{"formula": "SiO2 on Si(001) under 1.5% biaxial tension", "case": "Si atom (bonded to 4 O at 1.62 to 1.64 Å; 5.4 Å from the defect's centre; 4.0 Å into the amorphous SiO2 from the interface) at interstitial H (charge +1; 4.7 Å into the amorphous SiO2 from the interface) in a stack", "xc": "PBEsol ΔSCF on HSE06 geometries", "remark": "atoms' shifts narrowly missed their lab check; one small model of the interface; the frozen core made Si's shifts 12% too large in test molecules; includes this model's interface dipole", "core-level Si 2p binding-energy shift (relative to the mean line inside the Si without the defect) [eV]": 4.68, "initial-state part of the Si 2p shift (relative to the mean line inside the Si without the defect) [eV]": 2.38, "final-state (screening) part of the Si 2p shift (relative to the mean line inside the Si without the defect) [eV]": 2.30}
{"formula": "SiO2 on the polar faces of 4H-SiC", "case": "Si atom (bonded to 3 O at 1.71 to 1.84 Å; 0.0 Å from the defect's centre; 4.7 Å into the amorphous SiO2 from the interface at the Si face (0001) of 4H-SiC) at a Si dangling bond (backed by three O) (charge -1; 4.7 Å into the amorphous SiO2 from the interface at the Si face (0001) of 4H-SiC) in a stack", "xc": "PBEsol ΔSCF on HSE06 geometries", "remark": "atoms' shifts narrowly missed their lab check; one small model of the interface; the frozen core made Si's shifts 12% too large in test molecules", "core-level Si 2p binding-energy shift (relative to the same atom without the defect) [eV]": -2.74, "initial-state part of the Si 2p shift (relative to the same atom without the defect) [eV]": -2.39, "final-state (screening) part of the Si 2p shift (relative to the same atom without the defect) [eV]": -0.35}
{"formula": "silicon", "case": "Au(Si)–V(Si) complex, charge -1, atom: Si with 4 Si at 2.34 to 2.36 Å, 3.8 Å from the defect", "xc": "r²SCAN ΔSCF", "remark": "such values missed their lab check; one k-point can split like atoms by about 0.3 eV; the frozen core may make Si's shifts 10 to 20% too large", "core-level Si 2p binding-energy shift (relative to the perfect crystal) [eV]": -0.40, "initial-state part of the Si 2p shift (relative to the perfect crystal) [eV]": -0.37, "final-state (screening) part of the Si 2p shift (relative to the perfect crystal) [eV]": -0.03}